First-principles data

Formula; Symmetry; Case; Method; Remark; Result
GeSi₉; Cm; Ga atom occupying a Si lattice site (site 1 of 5), 1 in 27; LDA; doubtful: it includes the strain energy of another functional's geometry; energy of substitution 0.58 eV
HgZnSe₂; P6₃mc; (10-10) surface, 7.2 Å film; HSE; -; valence band maximum below the vacuum level 5.82 eV